Task: estimate the PBE+D3(BJ) result for a two-dimensional structure of Fe2PBr (space group P4mm, tetragonal) (N = 2 layers).
Answer: avg. NN distance rNN 2.355 Å, separation of the outermost nuclei along the surface normal 9.114 Å and avg. interlayer spacing 5.766 Å

Q: What does DFT-PBE give for ZrTiO4(110) (space group Pmc2_1, orthorhombic) (3.6 Å thick)?
A: The avg. NN distance rNN is 1.886 Å, the film thickness (nucleus to nucleus) is 2.528 Å and the minimum distance between any two atoms is 1.844 Å.

Q: What does rev-vdW-DF2 give for a sheet of NiPO3 (space group C2/m) (2 layers) (remark: not the ground state)?
A: The avg. NN distance rNN is 1.674 Å, the separation of the outermost nuclei along the surface normal is 7.848 Å and the avg. interlayer spacing is 5.177 Å.

Q: What does PBE+D3(BJ) give for a two-dimensional structure of WSSe (space group Cm, monoclinic) (N = 2 layers)?
A: The avg. NN distance rNN is 2.451 Å, the separation of the outermost nuclei along the surface normal is 9.570 Å and the avg. interlayer spacing is 6.205 Å.

Q: What does DFT-PBEsol give for the (11-20) surface of GaAlN2 (space group R3m) (6.3 Å film)?
A: The avg. NN distance rNN is 1.843 Å, the film thickness (nucleus to nucleus) is 4.834 Å and the minimum distance between any two atoms is 1.793 Å.

Task: estimate the DFT-PBEsol result for the (010) surface of Na2MnCl4 (space group Pbam) (11.7 Å film).
Answer: avg. NN distance rNN 2.545 Å, film thickness (nucleus to nucleus) 10.44 Å and minimum distance between any two atoms 2.402 Å

Q: What does DFT-PBE give for Si3CGe2(100) (space group Imm2, orthorhombic) (5.5 Å thick)?
A: The avg. NN distance rNN is 2.069 Å, the film thickness (nucleus to nucleus) is 4.593 Å and the minimum distance between any two atoms is 1.807 Å.